{"formula": "reaction Ru(tmm)(CO)3* → Ru(CH2C(CH)CH2)(CO)3* + H* on Ru(0001) precovered with 7.5 CO per nm²", "case": "1.59 nm² cell, tmm: trimethylenemethane", "xc": "RPBE//rev-vdW-DF2", "remark": "the reactant is unbound in this method, so this means little", "barrier height from the adsorbed reactant to the transition state [eV]": 0.50}
{"formula": "reaction Al(Me-amd)(CH3)* → Al(CH3)* + Me-amd* on Al/Cu-terminated η2-CuAl(001) (axes b < c < a)", "case": "Me-amd: N,N'-dimethylacetamidinate", "xc": "optB88-vdW//rev-vdW-DF2", "remark": "the same calculation in rev-vdW-DF2 missed its lab check; the saddle has no imaginary mode on a rigid slab", "barrier height from the adsorbed reactant to the transition state [eV]": 1.04}